[ωB97X-D3(BJ)] gaseous AlF3(SMe2)⁺, doublet, in loosely held pieces, cation of: (dimethyl sulfide)trifluoroaluminium: energy of zero-point vibrations = 2.281 eV
[ωB97X-D3(BJ)] gaseous SbI3, name: antimony triiodide: energy of zero-point vibrations = 0.054 eV
[ωB97X-D3(BJ)] gaseous AlH2(NH2)⁻, doublet, anion of: amidodihydridoaluminium (remark: the ion is at best metastable): energy of zero-point vibrations = 0.990 eV, min. harmonic vib. freq. = 184 cm^-1, highest harmonic vibrational frequency = 3628 cm^-1
[ωB97X-D3(BJ)] gaseous TaF5(AsH3)⁺, doublet, in loosely held pieces, cation of: (arsine)pentafluorotantalum: energy of zero-point vibrations = 0.965 eV
[ωB97X-D3(BJ)] gaseous SOBr, name: bromooxosulfur: energy of zero-point vibrations = 0.119 eV
[ωB97X-D3(BJ)] gaseous Ni(NMe2)⁻, triplet, anion of: (dimethylamido)nickel (remark: a ground state's spin is unsure): energy of zero-point vibrations = 2.167 eV
[ωB97X-D3(BJ)] gaseous ZnCl(OMe)⁺, doublet, cation of: chloro(methoxo)zinc: energy of zero-point vibrations = 1.077 eV, min. harmonic vib. freq. = 68 cm^-1, highest harmonic vibrational frequency = 3178 cm^-1
[ωB97X-D3(BJ)] gaseous SnH3(NiPr2), name: (diisopropylamido)trihydridotin: energy of zero-point vibrations = 5.902 eV
[ωB97X-D3(BJ)] gaseous LaH(NHMe)2⁺, doublet, rearranged, cation of: hydridobis(methylamido)lanthanum: energy of zero-point vibrations = 3.251 eV
[ωB97X-D3(BJ)] gaseous SiHClI⁺, singlet, cation of: chloroiodosilyl radical: energy of zero-point vibrations = 0.306 eV
[ωB97X-D3(BJ)] gaseous SnMe3(CH2SiMe3)⁺, doublet, cation of: trimethyl(trimethylsilylmethyl)tin: energy of zero-point vibrations = 6.712 eV
[ωB97X-D3(BJ)] gaseous AlEtCl2⁻, doublet, anion of: dichloro(ethyl)aluminium: energy of zero-point vibrations = 1.830 eV
[ωB97X-D3(BJ)] gaseous Sb(vinyl)2⁻, singlet, anion of: divinylantimony: energy of zero-point vibrations = 2.227 eV
[ωB97X-D3(BJ)] gaseous SrO⁺, doublet, cation of: strontium monoxide: energy of zero-point vibrations = 0.034 eV, vibrational frequency (harmonic) = 549 cm^-1
[ωB97X-D3(BJ)] gaseous BEt3, name: triethylborane: energy of zero-point vibrations = 5.467 eV
[ωB97X-D3(BJ)] gaseous Ni(O2CH), name: (formato)nickel: energy of zero-point vibrations = 0.638 eV, min. harmonic vib. freq. = 284 cm^-1, highest harmonic vibrational frequency = 3070 cm^-1
[ωB97X-D3(BJ)] gaseous AlCl2(NHMe)⁻, doublet, anion of: dichloro(methylamido)aluminium: energy of zero-point vibrations = 1.526 eV
[ωB97X-D3(BJ)] gaseous Sb(CF3)2⁻, singlet, anion of: bis(trifluoromethyl)antimony: energy of zero-point vibrations = 0.711 eV
[ωB97X-D3(BJ)] gaseous VI2⁺, triplet, cation of: vanadium diiodide: energy of zero-point vibrations = 0.045 eV
[ωB97X-D3(BJ)] gaseous TaF5(C2H4)⁻, doublet, anion of: (ethylene)pentafluorotantalum: energy of zero-point vibrations = 1.723 eV
[ωB97X-D3(BJ)] gaseous AlBr⁻, doublet, anion of: aluminium monobromide: energy of zero-point vibrations = 0.017 eV, vibrational frequency (harmonic) = 275 cm^-1
[ωB97X-D3(BJ)] gaseous GeCl3(Me-amd)⁺, doublet, cation of: trichloro(N,N'-dimethylacetamidinato)germane: energy of zero-point vibrations = 3.695 eV
[ωB97X-D3(BJ)] gaseous AlBr3(NHMe2)⁻, doublet, anion of: tribromo(dimethylamine)aluminium: energy of zero-point vibrations = 2.705 eV
[ωB97X-D3(BJ)] gaseous Ga(EtCp)Me2⁺, doublet, rearranged, cation of: (ethylcyclopentadienyl)dimethylgallium: energy of zero-point vibrations = 5.765 eV
[ωB97X-D3(BJ)] gaseous HfF2(NMe2), name: (dimethylamido)difluorohafnium: energy of zero-point vibrations = 2.328 eV
[ωB97X-D3(BJ)] gaseous Si(OMe)3(OAc), name: (acetato)trimethoxysilane: energy of zero-point vibrations = 4.967 eV
[ωB97X-D3(BJ)] gaseous HfCl3(NEt2)⁺, doublet, cation of: trichloro(diethylamido)hafnium: energy of zero-point vibrations = 3.866 eV
[ωB97X-D3(BJ)] gaseous CoF(OH), name: fluoro(hydroxo)cobalt: energy of zero-point vibrations = 0.384 eV
[ωB97X-D3(BJ)] gaseous TiF4(py), name: tetrafluoro(pyridine)titanium: energy of zero-point vibrations = 2.768 eV
[ωB97X-D3(BJ)] gaseous GaCl(NH3)⁺, doublet, cation of: amminechlorogallium: energy of zero-point vibrations = 1.087 eV, highest harmonic vibrational frequency = 3555 cm^-1
[ωB97X-D3(BJ)] gaseous GaCl2(OCH2CF3), name: dichloro(2,2,2-trifluoroethoxo)gallium: energy of zero-point vibrations = 1.379 eV
[ωB97X-D3(BJ)] gaseous VOCl2⁻, triplet, anion of: dichlorooxovanadium: energy of zero-point vibrations = 0.136 eV